DFT results

Q: What does DFT (PBEsol) give for Rb3WO3F3 (space group R3) (remark: without LO-TO splitting)?
A: The top optical phonon is 899 cm-1.

Q: What does DFT (r2SCAN) give for Zn5S4Te (space group P3m1)?
A: The lowest optical phonon at the zone centre (negative if imaginary) is 23.59 cm⁻¹.

Q: What does WC give for AgTaSe3 (silver tantalum selenide) (space group Cmcm)?
A: The density of states within about 0.2 eV of the Fermi level is 0.075 states/eV per atom.

Task: estimate the rev-vdW-DF2 result for LaRu2AsP (space group I4mm).
Answer: density of states within about 0.2 eV of the Fermi level 0.512 states/eV per atom